Computed values

Within DFT-PBEsol, hexagonal Cu₃O₂Se [P6̄m2, No. 187] (remark: doubtful) is found to have an electronic DOS in a window of about ±0.4 eV centered on the Fermi energy of 0.517 states/eV per atom.

In3GaO6 [R3] was studied in PW91, where its calculated energy band gap equals 1.14 eV.